Crystal  Theory  Remark  r(Br···H) in the product (cleaved bond) [Å]  Mayer bond order between the formerly bonded Br and H atoms in the product  new Ru–Br bond length in the product [Å]  MBO of the newly formed Ru–Br bond in the product  new Ru–H bond length in the product [Å]  MBO of the newly formed Ru–H bond in the product
gas-phase oxidative addition Ru(C2H5)Cp(CO) + HBr → RuH(C2H5)CpBr(CO)  ωB97X-D3(BJ)  a species has a lower, rearranged form  2.48  0.02  2.50  0.87  1.57  0.77